ordered Ta0.25Nb0.75Zn3 in P-6m2, no. 187
functional: DFT-HSE06
remark: doubtful: the cell and its end members may not have kept one structure
energy of mixing from TaZn3 and NbZn3 in the P-6m2 structure: 1.404 meV/atom